When the ligand transfer O* + BF3 → O-BF2* + F*, which hands F to a top Mo atom (originally bonded to 6 O) on pristine α-MoO3(010) (A = 1.29 nm² per surface cell) is calculated with rev-vdW-DF2//r2SCAN+rVV10 (remark: not checked against measurements; a structure isn't fully relaxed; the slab may be too thin), the reaction energy referenced to the separated reactants is 0.62 eV.